Simulation summary

gas-phase dissociative electron attachment e⁻ + SnMe2(vinyl) → SnMe(vinyl) + CH3⁻ | CCSD(T)//ωB97X-D3(BJ) (remark: not checked against measurements) | thermochemical threshold at 0 K 1.53 eV
bare Rh(111), Cl atom (bonded to 3 Rh of the surface) of the adsorbed product of the step HfCl4 → HfCl3* + Cl*, coverage 1.01 per nm² | RPBE ΔSCF on r2SCAN+rVV10 geometries (remark: not checked against measurements; the product may have lower forms) | chemical shift of the chlorine 2p3/2 binding energy relative to chlorine bonded to hafnium in HfCl₄ vapour, corrected by adding the work function of the adsorbate-free surface -2.44 eV
interstitial H near the interface of amorphous Al2O3 on amorphous InGaZn4O7, 4.0 Å into the amorphous Al2O3 from interface 1, bonded to 1 O at charge +1, bonded to 2 Al at charge -1, Fermi level at the VBM of amorphous InGaZn4O7, against H2 molecules | DFT-HSE06 (remark: one site in one model; not checked against measurements) | formation energy of the +1 charge state -2.84 eV | formation energy of the -1 charge state 4.67 eV
gaseous RuFCl, name: chlorofluororuthenium | r2SCAN-D4//ωB97X-D3(BJ) (remark: not checked against measurements) | vertical IP 10.04 eV | ionization energy (adiabatic) 9.80 eV | EA_v 2.10 eV | EA_ad 2.16 eV | vertical detachment energy of the anion 2.27 eV
HfO₂ in the amorphous state, reaction Hf-O + CH3OH → Hf-OCH3 + H-O of one molecule with one Hf-O bond, at one 2.4 Å bond picked for a low transition state, with the attacked Hf bonded to 6 O, and the leaving O to 4 Hf at angles of 88°, 122° and 132° to the bond, at the transition state | r2SCAN+rVV10 (remark: a learned potential made the glass; other bonds change too; the attacked bond doesn't fully break) | imaginary-mode wavenumber with the rest of the host held rigid 810 cm^-1 | Hf(attacked)–O(leaving) distance 2.61 Å | distance from the molecule-derived O to the attacked Hf site 2.18 Å | distance between the attacking molecule's oxygen and the transferring hydrogen 1.22 Å | O(leaving)–H(transferred) distance 1.22 Å
melt-quenched amorphous InGaZnO₄ (quench rate 3 K/ps), Zn atom (bonded to 4 O at 1.97 to 2.03 Å), defect-free quenched configuration #5 | DFT-r2SCAN (remark: such values missed their lab check; a learned potential made the glass) | ⁶⁷Zn quadrupole coupling C_Q (eQV_zz/h) 27.9 MHz | asymmetry parameter η of the electric field gradient tensor 0.34
gaseous Rh(SiH3)(CO)2, name: dicarbonyl(silyl)rhodium | binary-encounter-Bethe (BEB) theory on Hartree-Fock orbitals with an ωB97M-V threshold (remark: not checked against measurements; Hartree-Fock's electronic state may differ from DFT's) | 10 eV total electron ionisation (EI) cross-section 0.341 Å² | 12 eV total electron ionisation (EI) cross-section 0.952 Å² | 15 eV total electron ionisation (EI) cross-section 2.61 Å² | 20 eV total electron ionisation (EI) cross-section 5.38 Å² | 30 eV total electron ionisation (EI) cross-section 10.0 Å² | 50 eV total electron ionisation (EI) cross-section 13.8 Å²
the gas-phase reaction Fe(CO)4(py) → Fe(CO)4 + pyridine, py: pyridine | PBE0-D3(BJ) | reactant Fe-N distance to the leaving group 2.042 Å | Σ(Wiberg-Mayer bond orders) to the leaving ligand 0.32 | relaxed force constant of the breaking bond 142 N/m | Bader charge of the leaving ligand in the reactant 0.13 e | vertical bond dissociation energy, electronic energy only 191 kJ mol⁻¹
α-cristobalite SiO2(101) with 4.9 F per nm², etch step (*O)2SiF2 + H2O(g) → (*O)SiF2(OH) + *OH (H2O breaking the Si-O back bond; once the site has reacted with 1 HF), 1.63 nm² cell | r2SCAN+rVV10 (remark: this method missed its lab check on barriers; a lower path may exist) | energy barrier from the adsorbed reactants to the transition state 1.14 eV | saddle-point energy relative to the separated-reactant asymptote 0.82 eV | reverse activation barrier 0.89 eV | overall forward barrier (maximum energy rise between any two states in reaction order) 1.14 eV
bare Ru(0001), reaction [C2H2N3]H* + HfCp(NMe2)3 → [C2H2N3]Hf(C5H5)(NMe2)2* + HNMe2 (HfCp(NMe2)3 = (cyclopentadienyl)tris(dimethylamido)hafnium) at a full inhibitor layer of 1,2,4-triazole (bound by triazole → C2H3N3*; 3.8 per nm²), less one molecule per cell,, 1.57 nm² cell, gas at 10 Pa | transition-state theory on rev-vdW-DF2//r2SCAN+rVV10 (remark: not checked against measurements; the separated products may be too high; with estimated vibrations) | Arrhenius activation energy for desorption of the gaseous product at 250 °C 1.04 eV | log10(k_des/s⁻¹) of the gaseous product at 250 °C 8.9
amorphous In-Ga oxide (In:Ga = 3:1), In atom (bonded to 6 O at 2.11 to 2.32 Å), defect-free, quenched sample 3 | DFT-r2SCAN (remark: such values missed their lab check, which had only other elements; a learned potential made the glass) | C_Q(¹¹⁵In) 182 MHz | asymmetry parameter η of the electric field gradient tensor 0.34
gaseous BCl3(NHMe2), name: trichloro(dimethylamine)boron | PBE0-D3(BJ)//ωB97X-D3(BJ) (remark: not checked against measurements; the ion is at best metastable; a dipole-bound anion wouldn't show in this basis) | adiabatic electron affinity (AEA) with the anion as a loose complex of fragments -0.41 eV
Ge (germanium), nitrogen on a lattice site next to silicon on a lattice site, spin state with total moment 1 μB for defect charge 0 and 0 μB for defect charge -1 | DFT-HSE06 | total mass-weighted distortion ΔQ (0/-1) 3.72 amu^½ Å | ΔR_max between charge states 0 and -1 0.31 Å
an isolated pair of neutral Al and Sn atoms, lowest electronic state found, classical scattering by the repulsive part of the potential, by centre-of-mass energy | scalar-relativistic LDA (remark: not checked against measurements; the basis may hold a barely bound electron too tightly) | transport cross-section σ_tr at E = 3000 eV 0.555 Å²
gas-phase electron-impact dissociative ionization SnH₂(AsH₃) + e⁻ → SnH₂⁺ (weakly bound complex) + AsH₃ + 2e⁻ | PBE0-D3(BJ)//ωB97X-D3(BJ) (remark: not checked against measurements) | thermochemical threshold at 0 K 8.34 eV
reaction Hf(O)H₂(g) + e⁻ → Hf(O)H⁺(g, rearranged) + H⁻(g) + e⁻ | CCSD(T)//ωB97X-D3(BJ) (remark: not checked against measurements) | thermochemical threshold at 0 K 9.72 eV